First-principles data

ordered SnSe$_{1.75}$S$_{0.25}$ (space group R3m) | LDA | cell volume per atom 25.0 Å3/atom
scandium niobium oxide (Sc$_3$NbO) (space group Pm-3m) | MACE-MPA-0 (machine-learned potential) | aggregate compressional wave velocity V$_P$ 5.755 km s⁻¹ | transverse elastic wave velocity in the polycrystal 2.902 km s⁻¹ | Debye characteristic temperature from elastic data 372.5 K
intermetallic MgScPtAg (space group F-43m) | rSCAN | DOS within ~0.2 eV of E$_F$ 0.547 states/eV per atom | mean Fermi speed 6.417 10⁵ m/s
Rb2ThBr2I4 (space group C2/m), lattice parameters set to Cs2ThBr2I4 values | PBEsol | direction-averaged optical dielectric constant 3.561 | polarization-averaged long-wavelength refractive index 1.887
silver thallium aluminum fluoride (AgTl$_2$AlF$_6$) (space group Fm-3m) | HSE06 | calculated band gap 5.02 eV
InGaTeS$_5$ (space group P1) | PBEsol | unit-cell parameter a 6.434 angstrom | cell length b 6.585 angstrom | unit-cell parameter c 6.707 angstrom | crystal density 3.738 g/cc | average nearest-neighbor distance 2.311 angstrom
intermetallic W$_2$CoIr$_3$ (space group R-3m) | LDA (remark: not the ground state) | total magnetic moment per atom 0.17 μB/atom
ordered Sn$_{0.25}$Si$_{0.75}$ (space group P-6m2), -0.5% axial strain in the [0001] direction | PET-OMat-S (machine-learned potential) | total energy per atom referenced to zero strain 0.267 meV per atom | axial stress under uniaxial loading (tensile positive) -0.690 GPa